1. GaIn₃N₄ (R3̄m): GGA-PBEsol electron band mass 0.08 m_0
2. BiAgK₂Cl₆ (Fm3̄m): GGA-PBEsol electron band mass 0.37 m_0
3. zinc-blende CdS (F-43m), -2.4% biaxial strain in the (001) plane: GGA-PBEsol electron band mass 0.11 m_0 [measured: unstrained CdS (wurtzite, P63mc): electron mass 0.208 m_e]
4. SnGaSrH (P3m1): GGA-PBE (remark: doubtful) electron band mass 0.03 m_0
5. defect chalcopyrite HgGa2Se4 (I-4): GGA-PBEsol electron band mass 0.10 m_0
6. GaB₂N₂P (I4̄m2): GGA-PBE (remark: doubtful) electron band mass 0.51 m_0
7. antifluorite K₂Te: WC electron band mass 0.29 m_0
8. delafossite InAgO₂, +1% biaxial strain parallel to (0001): GGA-PBEsol (remark: doubtful: the gap is so narrow that the bands may be inverted) electron band mass 0.31 m_0
9. ZrLi₂N₂ (P3̄m1), -0.8% biaxial strain parallel to (0001): LDA electron band mass 0.65 m_0
10. Rb₂SiF₆ (Fm3̄m), fixed K₂SiF₆ cell: r²SCAN electron band mass 0.52 m_0
11. SnSiO₄ (Cmmm), fixed SnGeO₄ cell: GGA-PBEsol electron band mass 0.21 m_0
12. β-cristobalite SiO₂ (I4̄2d), uniaxial [001] strain of +2%, laterally clamped: WC electron band mass 0.56 m_0 [measured: SiO2 (amorphous): electron mass 0.5 m_e (film, tunnelling effective mass, thermally grown thin oxide, Fowler-Nordheim tunnelling)]